Calculated properties

With ωB97X-D3(BJ), we obtain for the gas-phase ligand-exchange reaction ReCl5 + SiH(CH3)3 → ReHCl4 + SiCl(CH3)3 a bond length r(Re–Cl) (reactant 1, reacting bond) of 2.29 Å, a Re–Cl Mayer bond order in the first reactant (reacting bond) of 1.04, a first reactant's Hirshfeld charge on rhenium of 0.46 e, a length of the reacting Si–H bond in the second reactant of 1.49 Å, a MBO(Si–H) for the reacting bond in the second reactant of 0.94 and a Hirshfeld charge on Si in the second reactant of 0.36 e.